r²SCAN+U run on rhombohedral CeNi(BO₃)₂ in R3̄, No. 148 finished: maximum local magnetic moment = 1.72 Bohr magnetons, net magnetization = 0.00 T, ferromagnetic stabilization energy relative to the lowest competing magnetic order = -1 meV per magnetic atom
r²SCAN run on hexagonal Y₃Co₈Sn₄ in P6₃mc, No. 186 finished: bulk elastic modulus = 111 GPa
r²SCAN run on triclinic NiSnSb₂ in P1̄, No. 2 finished: crystallographic density Dx = 7.33 g/cm³, energy above the lowest-energy combination of other phases = 4 meV/atom, atomisation energy per atom = 3.37 eV atom⁻¹, density of states at the Fermi energy = 0.24 per eV per atom
G₀W₀@r²SCAN, before the exciton run on tetragonal BaMoO₄ finished: calculated QP gap Eg (G₀W₀, no e–h interaction) = 6.60 eV